First-principles data

## PtSb2 in P31m, no. 157, using the PtBi2 cell parameters
optB86b-vdW results
near-Fermi-level density of states (DOS, window half-width ≈ 0.4 eV): 0.440 states/eV per atom

## NbLi7O6 in R3, no. 146
GGA-PBEsol results
harmonic mean of the directional hole effective masses: 1.201 m_e